First-principles data

Task: estimate the r2SCAN result for Sn7In2 in P-31m, No. 162.
Answer: spectral reflectance R(λ) at 450 nm 85 %, spectral reflectance R(λ) at 550 nm 86 %, spectral reflectance R(λ) at 633 nm 85 % and spectral reflectance R(λ) at 650 nm 84 %

Task: estimate the r2SCAN result for ZrMnGa in Imma.
Answer: spectral reflectance R(λ) at 450 nm 45 %, spectral reflectance R(λ) at 550 nm 49 %, spectral reflectance R(λ) at 633 nm 52 % and spectral reflectance R(λ) at 650 nm 52 %

Task: estimate the r2SCAN result for TiPdZn in I4mm.
Answer: spectral reflectance R(λ) at 450 nm 43 %, spectral reflectance R(λ) at 550 nm 48 %, spectral reflectance R(λ) at 633 nm 53 % and spectral reflectance R(λ) at 650 nm 54 %

Q: What does r2SCAN give for Ta2MoPd in P4/mmm?
A: The spectral reflectance R(λ) at 450 nm is 58 %, the spectral reflectance R(λ) at 550 nm is 55 %, the spectral reflectance R(λ) at 633 nm is 53 % and the spectral reflectance R(λ) at 650 nm is 53 %.

Q: What does r2SCAN give for Rh6YGe3Si in P-6m2, No. 187?
A: The spectral reflectance R(λ) at 450 nm is 52 %, the spectral reflectance R(λ) at 550 nm is 49 %, the spectral reflectance R(λ) at 633 nm is 55 % and the spectral reflectance R(λ) at 650 nm is 56 %.

Task: estimate the r2SCAN result for Al2PdSr in Cmcm, No. 63.
Answer: spectral reflectance R(λ) at 450 nm 42 %, spectral reflectance R(λ) at 550 nm 43 %, spectral reflectance R(λ) at 633 nm 57 % and spectral reflectance R(λ) at 650 nm 59 %

Task: estimate the r2SCAN result for La4Pt2O in I4/mmm.
Answer: spectral reflectance R(λ) at 450 nm 31 %, spectral reflectance R(λ) at 550 nm 50 %, spectral reflectance R(λ) at 633 nm 48 % and spectral reflectance R(λ) at 650 nm 47 %

Task: estimate the r2SCAN result for In2Au2Sr in P4/nmm, No. 129.
Answer: spectral reflectance R(λ) at 450 nm 64 %, spectral reflectance R(λ) at 550 nm 71 %, spectral reflectance R(λ) at 633 nm 73 % and spectral reflectance R(λ) at 650 nm 73 %

Task: estimate the r2SCAN+rVV10 result for La8AsP3Se4 in R-3m, No. 166.
Answer: spectral reflectance R(λ) at 450 nm 28 %, spectral reflectance R(λ) at 550 nm 23 %, spectral reflectance R(λ) at 633 nm 15 % and spectral reflectance R(λ) at 650 nm 13 %

Task: estimate the r2SCAN result for PtNa6Ge2 in R-3m, No. 166.
Answer: spectral reflectance R(λ) at 450 nm 33 %, spectral reflectance R(λ) at 550 nm 35 %, spectral reflectance R(λ) at 633 nm 33 % and spectral reflectance R(λ) at 650 nm 33 %

Task: estimate the r2SCAN result for Ga5CuHf in P4/mmm, No. 123.
Answer: spectral reflectance R(λ) at 450 nm 62 %, spectral reflectance R(λ) at 550 nm 64 %, spectral reflectance R(λ) at 633 nm 67 % and spectral reflectance R(λ) at 650 nm 67 %

Task: estimate the r2SCAN result for IrMoV6 in Amm2, No. 38.
Answer: spectral reflectance R(λ) at 450 nm 55 %, spectral reflectance R(λ) at 550 nm 58 %, spectral reflectance R(λ) at 633 nm 62 % and spectral reflectance R(λ) at 650 nm 63 %

Q: What does r2SCAN give for In5Zn3Ca2 in Ibam, No. 72?
A: The spectral reflectance R(λ) at 450 nm is 67 %, the spectral reflectance R(λ) at 550 nm is 60 %, the spectral reflectance R(λ) at 633 nm is 63 % and the spectral reflectance R(λ) at 650 nm is 63 %.

Q: What does r2SCAN give for Sn3In3Au4 in Cm, No. 8?
A: The spectral reflectance R(λ) at 450 nm is 74 %, the spectral reflectance R(λ) at 550 nm is 77 %, the spectral reflectance R(λ) at 633 nm is 79 % and the spectral reflectance R(λ) at 650 nm is 78 %.

Task: estimate the r2SCAN result for Ag4Mg5La in P4/mmm, No. 123.
Answer: spectral reflectance R(λ) at 450 nm 79 %, spectral reflectance R(λ) at 550 nm 74 %, spectral reflectance R(λ) at 633 nm 75 % and spectral reflectance R(λ) at 650 nm 75 %

Q: What does r2SCAN give for Ba2ThIrO6 in Fm-3m?
A: The spectral reflectance R(λ) at 450 nm is 17 %, the spectral reflectance R(λ) at 550 nm is 16 %, the spectral reflectance R(λ) at 633 nm is 14 % and the spectral reflectance R(λ) at 650 nm is 13 %.